Simulation summary

transition-state theory on optB88-vdW//r2SCAN+rVV10 gives the reaction MoO2Cl2 → MoO2Cl* + Cl* (with one of the surface's O pulled off it and onto the Mo in the product's settled form) on a-HfO2 surface covered with fluorine at 6.7 atoms/nm² (1.19 nm² supercell, gas pressure 10 Pa) (remark: r2SCAN+rVV10 missed its lab check on sticking probabilities; includes a rearrangement of the surface; one patch of a glass that a learned potential made; the product can fall back, so it assumes a further step that takes 1 s; the slab has a lower form) a log₁₀ of the net reaction rate per surface site (s⁻¹) at 150 °C, side reactions ignored of 4.3, a log₁₀ of the net reaction rate per surface site (s⁻¹) at 250 °C, side reactions ignored of 3.1, a log₁₀ of the net reaction rate per surface site (s⁻¹) at 350 °C, side reactions ignored of 0.5 and a log₁₀ of the net reaction rate per surface site (s⁻¹) at 450 °C, side reactions ignored of -1.3.